DFT results

## Sr₂GaSbS₅ [Cmc2₁, no. 36]
r²SCAN results
principal EFG component Vzz at the Ga site: -3.54 ×10²¹ V/m²
Ga quadrupolar asymmetry parameter ηQ: 0.20
absolute value of the nuclear quadrupole coupling constant of gallium: 14.6 MHz
highest-frequency Ga NQR line: 7.36 MHz
principal EFG component Vzz at the Sb site: -17.4 ×10²¹ V/m²
Sb quadrupolar asymmetry parameter ηQ: 0.06

## TbMg₃ [Fm3̄m, no. 225]
r²SCAN results
⟨q_Bader⟩(Tb): 0.52 e
⟨q_Bader⟩(Mg): -0.17 e

## V₂MoGe [P4₂/mmc, no. 131]
r²SCAN results
11 component of the elastic stiffness tensor in Voigt notation: 411 GPa
12 component of the elastic stiffness tensor in Voigt notation: 118 GPa
13 component of the elastic stiffness tensor in Voigt notation: 122 GPa
33 component of the elastic stiffness tensor in Voigt notation: 414 GPa
44 component of the elastic stiffness tensor in Voigt notation: 98.5 GPa
66 component of the elastic stiffness tensor in Voigt notation: 103 GPa

## Cs4RbReO6 [C2/m]
r2SCAN shifted to the HSE06 gap results
principal refractive index at 589 nm (11° from a): 2.04
RI at 589 nm (along b): 2.05
refractive index (589 nm, 11° from c): 2.07